- 4H-SiC(0001), with one OH on each top Si atom, etch step (*C)3Si(OH) + H2O(g) + H2O(g) → (*C)2Si(OH)2 + *CH + H2O(g) (H2O breaking the Si-C back bond, with a second H2O as the proton's relay), 0.98 nm² cell: HSE06-D3(BJ)//r2SCAN+rVV10 (remark: r2SCAN+rVV10 missed its lab check on barriers; a higher saddle may lie on the way; on the hexagonally stacked one of this polytype's two terraces; the saddle covers only a later part of the step) E_a (from the adsorbed state) 4.86 eV, E(TS) − E(separated reactants) 3.88 eV
- amorphous SiO2 with 4.1 OH per nm², carrying the product of O-H* + Ru(C6H6)(chd) → O-Ru(C6H6)(chd·H)*, reaction Ru(C6H6)(chd·H)* + H2 → RuH(C6H6)(chd·H)* + H* (with that H on an atom that held the fragment, and then RuC12H16 leaves to the gas), 1.45 nm² cell: HSE06-D3(BJ)//r2SCAN+rVV10 (remark: not checked against measurements; a lower path may exist; one patch of a glass that a learned potential made; the precursor's own reaction is doubtful; the reference surface relaxed to a lower form; the slab has a lower form) activation barrier relative to the adsorbed state 0.75 eV, apparent barrier (transition state vs. separated reactants) 0.64 eV
- otherwise H-covered Si(001) with a (2×1) reconstruction, reaction H2O(g) → OH* + H* (dissociative adsorption; OH goes to the Si atom and H to the Ge atom) at the two atoms of one dimer (bare Si and bare Ge), 2.36 nm² supercell: ωB97M-V//r2SCAN+rVV10 (remark: r2SCAN+rVV10 missed its lab check on barriers) E_a from the adsorbed state 0.52 eV, apparent activation energy (TS relative to the separated reactants) -0.36 eV, activation energy of the reverse reaction 2.16 eV
- (111) face of silicon capped with bromine atoms, reaction H2(g) + Br* → H* + HBr(g) (exchange with a surface group; the two bonds swap partners) at a surface Si atom, 1.15 nm² supercell: r2SCAN+rVV10 (remark: not checked against measurements; a higher saddle may lie on the way) E_a from the adsorbed state 1.33 eV, apparent activation energy (TS relative to the separated reactants) 2.21 eV, reverse activation barrier measured from the adsorbed final state 1.72 eV, overall kinetic barrier for reaction and desorption (largest cumulative climb between any state and a later one) 2.21 eV
- otherwise clean In0.25Ga0.75N(10-10), reaction CH3* + H* → CH4(g) (recombinative desorption) at two bonded surface atoms (Ga-CH3 and N-H), 1.39 nm² cell: HSE06-D3(BJ)//r2SCAN+rVV10 (remark: r2SCAN+rVV10 missed its lab check on barriers; one random arrangement of the alloy) E_a 2.41 eV, reverse activation barrier measured from the adsorbed final state 1.02 eV
- (0001) surface of β-Si₃N₄ covered with NH₂ (6.0 nm⁻²) and NH (6.0 nm⁻²), reaction N-SiH2I* + H → N-SiH2* + HI (ligand's removal by a hydrogen atom; following N-H* + SiH2I2 → N-SiH2I* + HI; the grafted Si is bonded to one NH of the surface), cell area 1.50 nm²: r2SCAN+rVV10 (remark: not checked against measurements; the saddle may be that of another motion) activation energy E_a measured from the adsorbed state 0.19 eV, ΔE‡ relative to separated reactants 0.03 eV, E(TS) − E(adsorbed products) 0.03 eV, overall kinetic barrier (largest E_later − E_earlier over all pairs of states, counting desorption) 0.44 eV
- bare Cu(111), reaction SiMe2(nBu)(NMe2) → SiMe2(nBu)* + NMe2* (SiMe2(nBu)(NMe2) = butyl(dimethylamino)dimethylsilane), 1.48 nm² cell: RPBE//r2SCAN+rVV10 (remark: r2SCAN+rVV10 missed its lab check on barriers) activation barrier relative to the adsorbed state 2.09 eV, apparent barrier (transition state vs. separated reactants) 3.06 eV
- bare Co(0001) surface, reaction Cl* + SiMe3* → SiMe3Cl (ligand's removal by a reducing agent's fragment; following SiMe3Cl → SiMe3* + Cl*; the grafted Si is bonded to three Co of the surface), 0.84 nm² supercell: RPBE//r2SCAN+rVV10 (remark: not checked against measurements) E_a 1.21 eV, reverse activation barrier measured from the adsorbed final state 0.97 eV, overall kinetic barrier for reaction and desorption (largest cumulative climb between any state and a later one) 1.21 eV
- bare anatase TiO2(101), etch step (*Cl)2(*O)(*OH)TiCl2 → the surface without it + TiCl4(g) (TiCl4 leaving; once the site has reacted with 4 HCl), 1.16 nm² cell: HSE06-D3(BJ)//r2SCAN+rVV10 (remark: not checked against measurements; the saddle covers only part of the step; the saddle may be that of another motion) E_a 1.33 eV, reverse reaction barrier with the products still adsorbed 0.08 eV, overall barrier height with desorption, max(E_j − E_i) for state j after state i 2.11 eV
- amorphous Al₂O₃ with 7.2 OH/nm², reaction C4H7O2* + H* → C3H8 + CO2* at a full inhibitor layer of butanoic acid (bound by nPrCOOH + OH* → C4H7O2* + H2O; 4.5 per nm²), surface cell area 1.11 nm²: optB88-vdW//r2SCAN+rVV10 (remark: r2SCAN+rVV10 missed its lab check on layers' densities and losses; one patch of a glass that a learned potential made; the slab has a lower form) E_a 2.46 eV
- hydroxylated HfO₂(-111) in the monoclinic phase, with terminal OH at 2.3 per nm², bridging OH at 2.3 per nm² and H₂O at 2.3 per nm², etch step *Hf + *OH + HF(g) → *Hf-F + H2O(g) (HF turning OH into H2O), 1.31 nm² supercell: ωB97M-V//r2SCAN+rVV10 (remark: not checked against measurements) E_a from the adsorbed state 0.10 eV, energy of the transition state relative to the isolated reactants -0.61 eV, reverse reaction barrier with the products still adsorbed 0.82 eV
- hydrogen-covered silicon (001)-2×1 surface with a single phosphorus atom in the nearest like top-layer site without a bond to the reaction site, reaction H* + H* → H2(g) (recombinative desorption) at neighbouring atoms of two dimers in one row (Si-H and Si-H), P with no H attached, in-plane cell area 2.36 nm2: ωB97M-V//r2SCAN+rVV10 (remark: r2SCAN+rVV10 missed its lab check on barriers) E_a 2.85 eV, reverse activation barrier measured from the adsorbed final state 0.20 eV, overall kinetic barrier for reaction and desorption (largest cumulative climb between any state and a later one) 2.85 eV